Q: What does LDA give for InAl4P5 (I-4)?
A: The direction-averaged hole mass m_h (harmonic mean) is 0.317 m_e.

Q: What does rMS-RPBEl give for K₂HgTe (#225)?
A: The direction-averaged hole mass m_h (harmonic mean) is 0.716 m_e.

Task: estimate the OFR2 result for BaCdLa2O5 (Immm).
Answer: direction-averaged hole mass m_h (harmonic mean) 1.056 m_e

Q: What does GGA-PBEsol give for AgCuAl2S4 (I-42m)?
A: The direction-averaged hole mass m_h (harmonic mean) is 0.542 m_e, the shear modulus (VRH average) is 26.94 GPa, the Young's modulus (Voigt–Reuss–Hill average) is 73.03 GPa, the elastic stiffness constant C11 is 108.3 GPa and the elastic stiffness constant C12 is 76.76 GPa.

Task: estimate the r2SCAN+D4 result for BeCu₂Cl₄ (#121).
Answer: direction-averaged hole mass m_h (harmonic mean) 2.313 m_e

Q: What does LDA give for Cd₂Zn₃Te₅ (#160)?
A: The direction-averaged hole mass m_h (harmonic mean) is 0.175 m_e.

Task: estimate the GGA-PBEsol result for NaLi3O2 (P-4m2) (remark: doubtful).
Answer: direction-averaged hole mass m_h (harmonic mean) 1.605 m_e

Task: estimate the MGGAC result for Sc₂AlN₃ (#47).
Answer: direction-averaged hole mass m_h (harmonic mean) 0.370 m_e

Q: What does r2SCAN+D3(BJ) give for BaSr₅O₆ (#189)?
A: The direction-averaged hole mass m_h (harmonic mean) is 0.869 m_e, the maximum phonon frequency at Γ (simulation cell) is 480.3 cm-1 and the alloy formation enthalpy from the P63/mmc parent compounds BaO and SrO is 12.92 meV/atom.

Task: estimate the r²SCAN result for BaAlSiN3 (P21).
Answer: direction-averaged hole mass m_h (harmonic mean) 0.963 m_e

Task: estimate the r2SCAN+D3(BJ) result for BaCaY₄O₈ (#216).
Answer: direction-averaged hole mass m_h (harmonic mean) 1.802 m_e, maximum phonon frequency at Γ (simulation cell) 586.2 cm-1 and alloy formation enthalpy from the Fd3̄m parent compounds BaY₂O₄ and CaY₂O₄ 11.14 meV/atom

Task: estimate the r²SCAN result for NaLiZrF₆ (#149) (remark: doubtful).
Answer: direction-averaged hole mass m_h (harmonic mean) 6.992 m_e

Q: What does LDA+SOC give for CsNa₂LaI₆ (#146) (remark: doubtful)?
A: The direction-averaged hole mass m_h (harmonic mean) is 1.369 m_e.

Q: What does mTASK give for BaCaAuP (F-43m)?
A: The direction-averaged hole mass m_h (harmonic mean) is 0.285 m_e.

Q: What does r2SCAN+D3(BJ)-ATM give for SrZn2F6 (C2/m) (remark: doubtful)?
A: The direction-averaged hole mass m_h (harmonic mean) is 5.396 m_e.

Task: estimate the r²SCAN result for Ca₂MgAl₂Se₆ (#1) (remark: doubtful).
Answer: direction-averaged hole mass m_h (harmonic mean) 1.819 m_e

Q: What does GGA-PBEsol give for KLa₂F₇ (#65) (remark: doubtful)?
A: The direction-averaged hole mass m_h (harmonic mean) is 1.801 m_e.

Q: What does r²SCAN give for HfSnGe₂O₈ (#8) (remark: doubtful)?
A: The direction-averaged hole mass m_h (harmonic mean) is 6.868 m_e.

Q: What does optB88-vdW give for BaSrMg2SeS3 (Pmm2)?
A: The direction-averaged hole mass m_h (harmonic mean) is 0.583 m_e and the alloy formation enthalpy from the Pmm2 parent compounds Ba₂Mg₂SeS₃ and Sr₂Mg₂SeS₃ is 11.36 meV/atom.

Q: What does r²SCAN give for RbNaZn2As2 (P-3m1)?
A: The direction-averaged hole mass m_h (harmonic mean) is 0.141 m_e.

Q: What does r²SCAN give for ScAlPAs (#8)?
A: The direction-averaged hole mass m_h (harmonic mean) is 1.238 m_e.

Task: estimate the GGA-PBEsol result for CsKBr₂ (#225).
Answer: direction-averaged hole mass m_h (harmonic mean) 1.127 m_e, shear modulus (VRH average) 6.77 GPa, Young's modulus (Voigt–Reuss–Hill average) 17.90 GPa, elastic stiffness constant C11 35.28 GPa and elastic stiffness constant C12 7.42 GPa

Q: What does r²SCAN give for Zr2TiS3Se3 (R3)?
A: The direction-averaged hole mass m_h (harmonic mean) is 0.279 m_e.

Task: estimate the AK13 result for Li₂Be₂PAs (#99).
Answer: direction-averaged hole mass m_h (harmonic mean) 0.409 m_e

Q: What does mBEEF give for LiZrIrSn (#216)?
A: The direction-averaged hole mass m_h (harmonic mean) is 0.640 m_e.

Q: What does EV93 give for SrCaSn₂O₆ (#38) (remark: doubtful)?
A: The direction-averaged hole mass m_h (harmonic mean) is 3.268 m_e.

Task: estimate the LDA result for scheelite LuNbO₄ (#88).
Answer: direction-averaged hole mass m_h (harmonic mean) 2.004 m_e

Q: What does GGA-PBEsol give for B₆NP₅ (#25)?
A: The direction-averaged hole mass m_h (harmonic mean) is 0.292 m_e, the shear modulus (VRH average) is 146.3 GPa, the Young's modulus (Voigt–Reuss–Hill average) is 346.6 GPa, the ν_VRH is 0.185 and the empirical Vickers hardness estimate is 22.09 GPa.

Q: What does PBEsol+D3(BJ) give for Cd₄Pb₂SSe₅ (#156)?
A: The direction-averaged hole mass m_h (harmonic mean) is 1.075 m_e.

Task: estimate the LDA result for Al₅Bi₂AsSe₃ (#25).
Answer: direction-averaged hole mass m_h (harmonic mean) 0.252 m_e and alloy formation enthalpy from the Pmm2 parent compounds Al₅As₃Se₃ and Al₅Bi₃Se₃ 17.26 meV/atom

Task: estimate the GGA-PBEsol result for K₃NaS₂ (#115) (remark: doubtful: two programs disagree under PBEsol).
Answer: direction-averaged hole mass m_h (harmonic mean) 3.137 m_e

Q: What does r²SCAN give for LiAgGa₂S₄ (#82) (remark: doubtful)?
A: The direction-averaged hole mass m_h (harmonic mean) is 1.797 m_e.